Calculated properties

| formula | symmetry | case | method | computed band gap [eV] |
|---|---|---|---|---|
| hexagonal LaZrSi₃ | P6₃/mmc, No. 194 | cell parameters taken from LaTaSi₃ | PBEsol | 0.0 |
| rhombohedral Li₄AgCl₅ | R3m, No. 160 | under uniaxial strain of -2% in the [11̄00] direction | GW (G₀W₀@PBEsol) | 4.9 |
| monoclinic ordered WNbTe₂.₅Se₁.₅ | Pm, No. 6 | - | M06-SX | 0.0 |
| tetragonal RbCuSe | I4/mmm, No. 139 | - | r²SCAN | 1.5 |
| orthorhombic LuSbO₄ | Cmmm, No. 65 | cell parameters taken from ScSbO₄ | LDA | 1.9 |
| tetragonal WNi₆Sn | P4/mmm, No. 123 | - | PBEsol | 0.0 |
| orthorhombic SbSeCl | Cmc2₁, No. 36 | - | r²SCAN+D3(BJ)-ATM | 1.2 |
| monoclinic ordered GaTe₀.₂₅Se₀.₂₅S₀.₅ | Cm, No. 8 | -1% (100) biaxial strain | HSEsol | 1.9 |
| monoclinic LaYRh₂ | Pm, No. 6 | - | HSE06 | 0.0 |
| orthorhombic CaLaIrRuSn₂ | Pmm2, No. 25 | - | HSE06 | 0.0 |
| tetragonal LaTi₂Si₄ | I4/mmm, No. 139 | cell parameters taken from LaTi₂Ga₄ | SOGGA | 0.0 |
| tetragonal Ti₂PdNi₃Al₂ | P4̄m2, No. 115 | - | HSEsol+SOC | 0.0 |